Calculated properties

| crystal | space group | theory | energy of mixing from WPt6Cu5 and WNi6Cu5 in the Cmmm structure [meV/atom] |
|---|---|---|---|
| Cu5Pt3Ni3W | Cm | DFT (r2SCAN) | -1.937 |
| Cu5PtNi5W | Cm | DFT (r2SCAN) | -3.531 |